compound, symmetry, case, experiment, method, remark, result
GaPb3Pd2, Fmm2, -, -, optPBE-vdW, -, mean atomic volume 23.0 A^3/atom
MnSe4SiTl2, I-42m, -, -, PBEsol+DMFT, -, largest screened d-shell local moment in the paramagnetic phase 4.808 μB; maximum equal-time d-shell moment 4.829 μB
C54 Ge2Ti, -, +1% biaxial strain in the (010) plane, "unstrained Ge2Ti (Fddd): band gap 0 eV (metallic, no gap)", r²SCAN+SOC, -, calculated band gap 0.00 eV
Ag2CaGe2, I4/mmm, "+4.5% biaxial strain in the (001) plane, other dimensions held", -, DFT (PBEsol), -, N(E) within ~0.2 eV of EF 0.320 states/eV per atom; energy difference ΔE with respect to the unstrained lattice 33.62 meV atom⁻¹; average in-plane stress (tensile positive) 5.591 GPa
MoO6Pb3, C2/m, -2% biaxial strain in the (001) plane, -, PET-MAD-S 1.6 (machine-learned potential), -, mean atomic volume 15.3 A^3/atom
PbHg3S3Te, R3m, -, -, DFT (PBEsol), -, formation energy per atom -0.14 eV/atom
S2ScTl, R-3m, -, -, DFT (PBEsol), -, mean atomic volume 22.2 A^3/atom
C12H12Cl4N2Ni, P-1, on the lattice of C12H12Cl4N2Pd, -, DFT (PBEsol), -, calculated minimum direct band gap 0.566 eV
CS2, Cmce, at 4 GPa, -, TASK, doubtful, hole conductivity effective mass (directional harmonic mean) 0.799 m_0
SnZn2SeS2, C2/m, -, -, DFT (PBEsol), -, calculated band gap 0.00 eV
Cd2Mg3S3Se2, Imm2, -0.8% biaxial strain in the (010) plane, -, DFT (r2SCAN), -, calculated band gap 2.34 eV
In2Ga2PSb3, P3m1, -2.4% biaxial strain in the (0001) plane, -, r²SCANh, doubtful, calculated band gap 0.16 eV
NpSe2, P4/nmm, -, -, DFT (r2SCAN), -, calculated band gap 0.00 eV
CaPdSi2Ge, I4mm, -, -, hybrid DFT (HSE06), -, calculated band gap 0.00 eV
Mg2Ti2Ir2InAl, P-4m2, -0.5% biaxial strain in the (001) plane, -, hybrid DFT (HSE06), -, mean atomic volume 15.6 A^3/atom
K5NaP2, P3m1, -, -, DFT (r2SCAN), -, formation energy per atom -0.34 eV/atom
Y4Zn4AlPb, P4/m, -, -, hybrid DFT (HSE06), -, N(E) within ~0.2 eV of EF 0.391 states/eV per atom
PdS6Zr2, P-1, -, -, HSE06+D3, -, calculated band gap 1.50 eV
C2Ge2PbSi3, P-4m2, -, -, DFT (r2SCAN), -, formation energy per atom 0.10 eV/atom
CoCuSb, F-43m, -, -, optPBE-vdW, -, lowest zone-center optical phonon frequency (negative if imaginary) 147.6 1/cm
Ge2RuV5, P-4m2, -0.8% uniaxial strain along [100], -, DFT (PBEsol), -, mean atomic volume 12.9 A^3/atom
LuNi2TaO6, R3, -, -, CAM-B3LYP, without LO-TO splitting, top zone-centre optical mode 784 1/cm
BGa2In3Sb6, P3m1, -, -, DFT (r2SCAN), -, mean atomic volume 30.3 A^3/atom
AlGa4NP4, P1, -2.4% biaxial strain in the (001) plane, -, DFT (r2SCAN), -, electron effective mass 0.34 m_0